Calculated properties

rev-vdW-DF2//r²SCAN+rVV10 gives the reaction 1/2 N2(g) → N(surface) on bare Mo(211) following nitrogen adsorption, 12.4 × 10¹⁴ cm⁻² N added (surface area of 0.97 nm² per cell) (remark: r2SCAN+rVV10 missed its lab check; a rebuilt layer, which a real surface needn't reach; r2SCAN+rVV10's magnetism here may be an artefact) an average reaction energy from zero to this coverage of -1.50 eV and a mean energy of reaction for raising the coverage from 8.3 per nm² to this value of -1.32 eV. rev-vdW-DF2//r²SCAN+rVV10 predicts that the reaction HfI4* → HfI4(g) at the added Hf atom (originally bonded to 6 F) on HfF4(100) surface with one added formula unit of HfF4 (surface area of 1.52 nm² per cell) (remark: not checked against measurements) has an energy required for desorption of the etch product of 0.88 eV. rev-vdW-DF2 predicts that H2O adsorbed on Si/Ti-terminated Ti5Si3(0001) (remark: this method missed its lab check; the program warned about an electronic state) has a surface binding energy of the adsorbate, Eb (negative if bound) of -0.91 eV. DFT (PBEsol) predicts that a single Rh adatom at a type-A step edge (square microfacet) of Ag(111) (remark: the adatom is metastable, as it's lower once it enters or rearranges the surface) has an E_step − E_terrace (adatom at the lower step edge) of -1.103 eV. DFT (PBEsol) gives the band of the wag of SnH2 bonded to Ge (one mode per cell) at the reacting site after the step SnH4(g) → SnH3* + H* (at neighbouring atoms of two dimers in one row (bare Si and bare Ge)) on clean Si(001)-2×1 (2.4 nm² cell) (remark: not checked against measurements; the product may have lower forms) an IR intensity per cell from the dynamic dipole normal to the surface of 14 km/mol. DFT (r2SCAN) gives H interstitial close to the Si(111)/Si3N4 interface (0.9 Å into the amorphous Si3N4 from interface 1, bonded to 1 N at charge +1, bonded to 1 N at charge -1, Fermi level at the VBM of Si, against H2 molecules) (remark: one site in one model; not checked against measurements) a formation energy of the defect with charge q = +1 of -0.71 eV. DFT (PBEsol) predicts that the band of the rock of CH3 bonded to C (mixed with the twist of CH2 bonded to C and Zn; the lower in wavenumber of 2 such; 2 modes per cell) at the reacting site after the step O-H* + ZnEt2 → O-ZnEt* + C2H6 on hydroxylated m-HfO2(-111) with 2.3 terminal and 2.3 bridging OH groups per nm² (in-plane cell area of 1.3 nm²) (remark: such values missed their lab check in r2SCAN+rVV10; the product may have lower forms) has an intensity-weighted mean harmonic frequency of 907 cm⁻¹. r²SCAN ΔSCF gives the La(Zr)-Ti(Zr) complex in m-zirconium(IV) oxide (charge -1, atom: O with 3 Zr at 2.04 to 2.13 Å, 2.8 Å from the defect) (remark: such values missed their lab check) an O 1s core-level shift relative to the same site in the perfect crystal of -0.83 eV, an O 1s XPS chemical shift vs. the mean of all oxygen sites in the defect-free crystal of -0.60 eV, an initial-state component of the oxygen 1s XPS chemical shift, referenced to the same crystallographic site in the defect-free host of -0.79 eV and a final-state term of the O 1s CLS (referenced to the equivalent site in the defect-free bulk) of -0.04 eV.